DFT results

GeSiO4 in C2, monoclinic, uniaxial [001] strain of -1.5%, laterally clamped; PBE+D3(BJ); calculated Eg: 4.09 eV